Calculated properties

Ti₂Sb [Pnma, #62] by DFT (r2SCAN) => N(E_F) with SOC 0.74 per eV per atom
BaIn₂Se₂S₂ [Cccm, #66] by r2SCAN+rVV10 => energy offset between the first and second valence bands 0.02 eV
SrBeAsH [P3m1, #156] by DFT (r2SCAN) => modulus of rigidity (G) 51.5 GPa, elastic modulus 121 GPa, negative ratio of transverse to axial strain 0.18, density 4.38 g cm⁻³, B 61.7 GPa, universal anisotropy index A^U 0.55
MoFeAl [I4mm, #107] by DFT (r2SCAN) (remark: metallic, and in good metals electrons carry most of the heat) => bulk modulus divided by modulus of rigidity 1.67, longitudinal wave speed c_L 6.51 km/s, transverse acoustic velocity 3.76 km/s, mean sound speed 4.17 km/s, Debye temperature T_D 522 K, minimal lattice thermal conductivity (k_min) 1.4 W m⁻¹ K⁻¹
Hf₂NiP₂ [P6₃/mmc, #194] by DFT (r2SCAN) => maximum ρλ over the transport axes 44.9 ×10⁻¹⁶ Ω m²
GdWO₄Cl [C2/m, #12] by hybrid DFT (HSE06) => theoretical smallest valence-to-conduction band separation at the same k-point 4.99 eV, theoretical electronic band gap E_g with SOC included 4.55 eV
Sr₂Ru₅Ga₉ [I4/mmm, #139] by DFT (r2SCAN) => lightness (L*) 77, CIELAB red-green coordinate a* -3, CIE b* 9, CIELAB chroma C* 9
K2TbTmO4 [P2/m] by r2SCAN shifted to the HSE06 gap => refractive index in the long-wavelength limit 1.80, ion-clamped dielectric constant 3.25, refractive index at 589 nm 1.83, long-wavelength birefringence 0.071, double refraction for 589 nm light 0.076, Abbe coefficient 43
Sc4MgRh2Ga [R-3m] by DFT (r2SCAN) => wavelength of the reflectance dip 570 nm, reflectance at the local minimum of the reflection spectrum 34 %
Ni₂Sb₃Te [Pm, #6] by DFT (r2SCAN) => reflectivity for light of wavelength 450 nm 60 %, reflectivity for light of wavelength 550 nm 59 %, reflectivity for light of wavelength 633 nm 60 %, reflectivity for light of wavelength 650 nm 60 %
Y3IrIn3Ge2 [P-62m] by DFT (r2SCAN) => free-carrier plasma energy without interband screening 2.87 eV, smallest principal value of unscreened ħω_p 2.69 eV, energy of the lowest-lying plasmon 13.90 eV, total solar absorptance of an opaque surface 51 %, VLT (10 nm film) 20 %, hyperbolic window width 0.00 eV
Rb₃Bi₂PaO₉ [P3̄m1, #164] by r2SCAN with spin–orbit coupling => spin-orbit-induced spin splitting in the valence band 0.00 meV, linear-in-k valence-band spin-splitting parameter 0.00 eV Å, spin-splitting energy ΔE (CB) 0.00 meV, conduction-band spin-splitting coefficient α 0.00 eV Å
FeRuO₄ [P2₁/c, #14] by r2SCAN+U => Fe 3d orbital occupancy per atom 5.6, Fe 3d-band center vs. VBM (occupied states) -6.23 eV, Ru 4d orbital occupancy per atom 5.6, Ru 4d-band center vs. VBM (occupied states) -4.46 eV, O 2p orbital occupancy per atom 4.9, O 2p-band center vs. VBM (occupied states) -3.70 eV
SrPd₆Ge₄ [P6̄m2, #187] by DFT (r2SCAN) => free-carrier plasma energy without interband screening 3.63 eV, smallest principal value of unscreened ħω_p 3.31 eV, energy of the lowest-lying plasmon 14.86 eV, plasmonic figure of merit −ε′/ε″ at 633 nm 0.00, total solar absorptance of an opaque surface 41 %, VLT (10 nm film) 28 %
LaCrSnO₆ [P3̄1c, #163] by r2SCAN+U => net spin moment 0.11 μB per atom
C₈H₆FKO₃ [P2₁/c, #14] by r2SCAN with spin–orbit coupling => spin-orbit-induced spin splitting in the valence band 0.00 meV, linear-in-k valence-band spin-splitting parameter 0.00 eV Å, spin-splitting energy ΔE (CB) 0.00 meV, conduction-band spin-splitting coefficient α 0.00 eV Å